Q: What does GGA-PBE give for Al$_{6}$SiGe (space group P$\bar{6}$m2)?
A: The cell parameter a is 5.687 angstrom, the cell parameter along the c axis is 4.771 angstrom, the theoretical density is 3.263 g/cm³, the avg. NN distance r$_{NN}$ is 2.828 angstrom, the shortest Ge nearest-neighbour distance is 2.844 angstrom and the longest center-to-vertex distance in the Ge coordination polyhedron is 2.902 angstrom.

Q: What does GGA-PBEsol give for Pt$_{4}$GeSi$_{3}$ (space group Pmn2$_{1}$)?
A: The average volume per atom is 15.2 Å3/atom.

Q: What does PBE+U give for BaCuMnF$_{7}$ (space group C2/c)?
A: The magnetization M is 0.00 μB/atom.

Task: estimate the HSE result for an ultrathin sheet of zirconium diselenide.
Answer: calculated E$_{gap}$ 1.06 eV